First-principles data

With DFT-r2SCAN, we obtain for In2Cs2As2O (C2/m) a bulk modulus of 24 GPa. Calculations on a film, in (101) orientation, of ScY3Mg2 (about 14 Å thick ({301} on the underlying tetragonal axes), with Ca for the outermost Mg) with DFT-PBEsol yield a mean distance to the nearest neighbour of 3.254 Å, a height between the outermost atoms of 13.34 Å and a distance from a replaced site to the nearest atom of the rest of the film of 3.560 Å. Calculations on a neutral O-site vacancy (V_O) (site 2 of 4) in Nb2ZrMgO8 (C2) (24-atom cell) with DFT-HSE06 yield a calculated widest gap near the Fermi level of 2.694 eV and a calculated gap between filled and empty levels of 1.764 eV. Calculations on Pd on the Cu site (Pd_Cu) (next to 3 Co, 6 Cu and 3 Ru) in Cu4Co7Ru3 (P3m1) (25% Pd) with DFT-PBEsol yield a density of states within about 0.4 eV of the Fermi level of 0.984 states/eV per atom, a spin polarisation near the Fermi level of -29.31 %, a net spin moment of the cell of 10.78 μB and a largest spin moment on one atom of 1.762 μB. Calculations on Cu3Sr2Se2O2 (I4/mmm) with r²SCAN+D3(BJ) (remark: doubtful: a missing or small moment may come from starting with too little spin, or none) yield a density of states within about 0.4 eV of the Fermi level of 0.272 states/eV per atom. Calculations on a 2D sheet of Hf2S3Se (P2_1/m) (3 layers) with HSE06+D3 yield a calculated smallest direct gap of 1.677 eV. Calculations on the (11-20) surface of HgCs4P2 (R-3m) (9.2 Å film) with DFT-HSE06 yield a calculated band gap of 0.81 eV. With DFT (LDA), we obtain for Zr3N (P-31c) a density of states within about 0.4 eV of the Fermi level of 0.865 states/eV per atom. Calculations on a neutral Si vacancy (next to 4 Si) in Ge3Si5 (I-42m) (64-atom cell, Ge-rich) with SevenNet-0 (machine-learned potential) yield a formation energy of 2.12 eV. Calculations on the (110) surface of Ru4NbTi3 (P4/mmm) (10.8 Å film) with GAM yield a work function of 4.28 eV. With DD-RSH-CAM, we obtain for MgSiO3 post-perovskite (Cmcm) a calculated widest gap near the Fermi level of 9.044 eV and a calculated gap between filled and empty levels of 9.044 eV. Experimentally, MgSiO3 (enstatite, Pbca) has a band gap of 8.8 eV (300 K, normal-incidence specular reflectance). With DFT-r2SCAN, we obtain for Ir substituting for W in W2B (I4/mcm) (1 in 16) a substitution energy of 0.30 eV. Calculations on Br substituting for Se (site 1 of 2) in Y8Ge3TeSe4 (R-3m) (1 in 8) with DFT (LDA) (remark: doubtful: it includes the strain energy of another functional's geometry) yield a substitution energy of 1.20 eV. With DFT-HSE06, we obtain for a neutral Sn antisite on the Cu site (Sn_Cu) (site 2 of 4) in Sn3Cu8Sc (P3m1) (36-atom cell, from the pure elements) (remark: doubtful: it includes the strain energy of another functional's geometry) a formation energy of 1.18 eV. With MACE-MPA-0 (machine-learned potential), we obtain for In2TaTi3 (P-3m1) a volume of 18.2 Å³ per atom. Calculations on the (010) surface of Ti2Ga2O7 (P2_1/c) (14.7 Å film) with DFT-r2SCAN yield a surface energy of 1.06 J/m². With PET-MAD-S 1.6 (machine-learned potential), we obtain for Mg on the Bi site (Mg_Bi) in BiTi3 (Pm-3n) (1 in 8) a substitution energy of 2.07 eV. Calculations on the (11-20) surface of Hf3ZrBi2As2 (P3m1) (3.9 Å film) with DFT-HSE06 yield a calculated band gap of 0.00 eV. With r²SCAN+SOC, we obtain for the (10-10) surface of Sc3PtZn3Si2 (P-62m) (5.6 Å film) (remark: doubtful: it includes the strain energy of another functional's geometry) a surface energy of 1.67 J/m². Calculations on the (100) surface of Sn3Ge2Si (I-4m2) (4.3 Å film, hydrogen-capped) with DFT-r2SCAN yield an ionization potential of 5.05 eV. Calculations on Sc5GeTe5 (C2/m) with DFT-PBEsol yield a formation energy of -1.19 eV per atom. With DFT-HSE06, we obtain for the (110) surface of Zr2VTe4 (C2/m) (11.2 Å film) a largest spin moment on one atom of 2.589 μB. Calculations on the (001) surface of TaTiB3 (Cmcm) (10.7 Å film) with DFT-r2SCAN yield a mean distance to the nearest neighbour of 1.989 Å, a distance between the film's outermost nuclei of 9.239 Å and a shortest distance between two atoms of 1.718 Å. With HISS+SOC, we obtain for the (010) surface of Au3Sb2 (Pbam) (12.6 Å film) a work function of 4.75 eV. Calculations on a neutral Rh-site vacancy (V_Rh) in RhIr2 (P4/mmm) (54-atom cell) with DFT-PBEsol yield a density of states within about 0.4 eV of the Fermi level of 1.059 states/eV per atom. Calculations on a neutral S-site vacancy (V_S) (site 3 of 6) in Hf5S6Se2Te2 (Cm) (30-atom cell) with r²SCAN+D3(BJ) yield a mean outward shift of the defect site's first shell of neighbours of 0.346 Å and a largest shift of a host atom of 0.376 Å. Calculations on the (100) surface of BaCrS2 (P4/nmm) (6.8 Å film) with PBEsol+DMFT yield a largest lasting moment of a d shell in the paramagnet of 4.049 μB and a largest instantaneous moment of a d shell of 4.170 μB. Calculations on a 2D sheet of PtSe2Br2 with DFT-PBEsol yield an ionization potential of 5.80 eV. With DFT-r2SCAN, we obtain for HfZr3N4O2 (Amm2) (remark: doubtful) a hole mass (harmonic mean over directions) of 0.612 m_e. Calculations on Cl on the N site (Cl_N) (site 1 of 2) in orthorhombic beryllium silicon nitride (Pna2_1) (12.5% Cl) with SCAN+rVV10 yield a calculated gap between filled and empty levels of 1.816 eV. Calculations on the (100) surface of Al3In2Sb5 (I-4m2) (6.7 Å film) with DFT-r2SCAN yield an ionization potential of 4.94 eV. With DFT-PBEsol, we obtain for Ru on the Nb site (Ru_Nb) in monoclinic aluminium niobate (1 in 6) (remark: doubtful) a calculated widest gap near the Fermi level of 0.753 eV.